Calculations on substitutional hydrogen on an oxygen site, H_O, in amorphous indium tungsten zinc oxide (In:W:Zn = 3:1:2) (electron chemical potential at the CBM, 12 sampled sites that can bind excess electrons) with DD-PBE0 (remark: a learned potential made the glass; not checked against measurements; single trapped electrons weren't searched, and may be lower in hybrids) yield a proportion of sites with equilibrium charge state -1 of 83 % and a proportion of sites with equilibrium charge state +1 of 17 %.